DFT results

surface reaction SiCl₃(ads) → SiCl₂(ads) + Cl(ads) on C49-TiSi₂(021) with Si termination (lattice parameters a < c < b); rev-vdW-DF2 (remark: this method missed its lab check); ETS − EIS, with the adsorbed reactant as initial state: 0.35 eV
rhodium indium lead sulfide Rh₃InPbS₂ (#166), r2SCAN lattice parameters and atomic positions; LAK; average carrier speed at the Fermi level: 3.94 ×10⁵ m/s
diamond cubic Si (Fd-3m), As on Si's site next to interstitial Cl, charge 0; DFT (r2SCAN) (remark: such values missed their lab check; one k-point can split like atoms by about 0.3 eV; the frozen core may make Si's shifts 10 to 20% too large); initial-state contribution to the Si 2p XPS binding-energy shift from the pristine crystal, averaged over 3 atoms 4.2 Å from the defect centre: -0.03 eV; initial-state Si 2p BE shift vs. pristine bulk (one atom, 4.4 Å from defect center): 0.00 eV; initial-state contribution to the Si 2p XPS binding-energy shift from the pristine crystal, averaged over 2 atoms 4.5 Å from the defect centre: -0.01 eV; initial-state contribution to the Si 2p XPS binding-energy shift from the pristine crystal, averaged over 2 atoms 5.9 Å from the defect centre: -0.20 eV; initial-state Si 2p BE shift vs. pristine bulk (one atom, 6.1 Å from defect center): -0.23 eV; initial-state Si 2p BE shift vs. pristine bulk (one atom, 6.3 Å from defect center): -0.17 eV
amorphous 4:1:1 indium-gallium-zinc oxide, In atom (with a share of the trapped electrons; neighbours O at 2.09, 2.18, 2.19 and 2.43 Å; nearest metal Zn at 2.64 Å; 1.78 Å from the defect) at an O vacancy holding one H (charge -1; as H on metal; the missing O was bonded to 2 In, 1 Ga and 1 Zn; nearest metals Zn at 1.8 Å, In at 1.8 Å, Zn at 2.5 Å, In at 2.7 Å and In at 3.5 Å); r2SCAN ΔSCF (remark: not checked against measurements; a learned potential made the glass; it may ionize in a larger cell; metals trap two of the electrons, and in HSE06 such forms are almost never as stable as charge +1; without the cell's charged background, about 0.2 eV higher per unit of positive charge); indium 3d core-level binding energy minus its mean value in the film without defects: -0.50 eV
titanium nitride (#225), [011]-oriented step edge on the (100) face, stepped (7 1̄ 1) surface, terraces 10.4 Å across, non-reconstructed one-layer step, edge termination of second-lowest PBEsol formation energy with chemical potentials halfway between their limits, most undercoordinated atom Ti (3 neighbors), depleted in N by 0.5 atoms per repeat length relative to bulk and terraces, values for the Ti with 3 neighbors inside a 2.53 Å radius; DFT (PBEsol); outward relaxation perpendicular to the vicinal surface relative to the bulk-terminated position: -0.17 Å; average change from bulk in the lengths of bonds to neighboring atoms: -6.3 %; occupied d-band center relative to the Fermi level: -2.84 eV
pentatitanium trisilicide (#193), Ni diffusion by exchange with a vacancy, replacing titanium, with a titanium-site vacancy as its partner; RPBE on r2SCAN geometries (remark: the same calculation in r2SCAN missed its lab check; a lower electronic state may exist); activation energy for diffusion with a frozen-in vacancy concentration: 2.28 eV
isolated neutral O–Au atom pair, lowest-energy electronic solution found, classical scattering integral over the repulsive part of the pair potential, energy as ECM; scalar-relativistic CCSD(T) (remark: not checked against measurements); σMT(E = 100 eV): 3.01 Å²; σMT(E = 300 eV): 1.85 Å²; σMT(E = 1000 eV): 0.973 Å²; σMT(E = 3000 eV): 0.473 Å²
gaseous Ta(NEtMe)3, name: tris(ethylmethylamido)tantalum; r2SCAN-D4//ωB97X-D3(BJ); Eel(S = 1) − Eel(S = 0): 0.07 eV
Pt (Fm-3m), free-standing 1.48 nm diameter [100] nanowire, 45 atoms per repeat; r2SCAN on rescaled PBEsol geometries; DOS at EF: 2.21 states/(eV atom)
body-centered cubic molybdenum, N interstitial defect, minimum-energy geometry along the jump path; RPBE (remark: the same calculation in PBEsol missed its lab check); lowest principal elastic dipole moment (positive sign: defect expands the lattice): 6.3 eV; intermediate eigenvalue of the elastic dipole tensor (positive for lattice expansion): 6.3 eV; largest principal value of the elastic dipole tensor (positive for lattice expansion): 24.8 eV
the gas-phase dissociative electron attachment e⁻ + SiH3(dmp) → SiH2(dmp)⁻ + H, dmp: 3-dimethylaminopropyl; ωB97M-V//ωB97X-D3(BJ) (remark: not checked against measurements); Eth (thermochemical, 0 K): 2.67 eV
amorphous 1:1:2 indium-gallium-zinc oxide, O atom (neighbours Zn at 1.83 Å (which has 3 O), Ga at 1.85 Å (4 O), Zn at 1.95 Å (5 O); 3.48 Å from the defect) at an O vacancy (charge +2; the missing O was bonded to 1 Ga and 2 Zn; nearest metals Zn at 2.4 Å, Zn at 2.5 Å, Ga at 3.0 Å, Zn at 3.6 Å and Zn at 3.6 Å); LAK on r2SCAN geometries (remark: such values missed their lab check; a learned potential made the glass); C_Q(¹⁷O): 4.06 MHz; asymmetry parameter η of the electric field gradient tensor: 0.61
α-cristobalite SiO₂(101) surface with 4.9 single silanol groups per nm², Si atom (in Cl2H2NSi; bonded to N and 2 Cl, and to O of the surface) of the adsorbed product of the step O-SiCl3* + NH3 → O-SiCl2(NH2)* + HCl (earlier: SiCl4 binds at O-H and loses Cl as HCl), adsorbed at an areal density of 0.61/nm²; PBEsol ΔSCF on r2SCAN+rVV10 geometries (remark: its lab check passed, but had no case like this; the product may have lower forms); binding energy Eb of the silicon 2p3/2 level with respect to the vacuum level of the surface without adsorbates (calibrated to one measured line): 108.76 eV; ΔBE(Si 2p3/2) vs. the substrate peak: 0.36 eV
layered hexagonal GaN doped with 50 cat% Sc, held flat, epitaxially strained to the (0001) plane of the wurtzite phase at +3% biaxial strain, single Ga₂₄Sc₂₄N₄₈ SQS; r2SCAN+rVV10; V/N_cation: 23.93 Å^3; c/a: 1.306; mean in-plane stress (tensile positive): -3.8 GPa
4H-silicon carbide (#186), F at the C position, 4H polytype, charge +2, spin 1/2, on the quasi-cubic site of C, about Cs symmetry, nucleus: Si with 3 C at 1.82 to 1.85 Å and 1 F at 1.87 Å, 3.52 Å from the atom with the most spin; r2SCAN on HSE06 geometries (remark: this charge is never the stable one); spin-up minus spin-down electron count in the atom's Voronoi cell: 0.035 electrons
Si adatom on the Si-terminated (001) surface of MnP-type RhSi, lowest-energy termination, no surface reconstruction; DFT (PBEsol) (remark: the same calculation in r2SCAN missed its lab check on pure metals' adatoms; its lowest form is Si vacancy plus 2 × Si adatom; a lower path may exist; a lower form of the defect may exist; this ideal face wouldn't be stable in equilibrium); barrier height for migration crosswise to [010]: 1.13 eV; energy difference ΔE (saddle point minus unreconstructed defect) for the path across [010]: 1.05 eV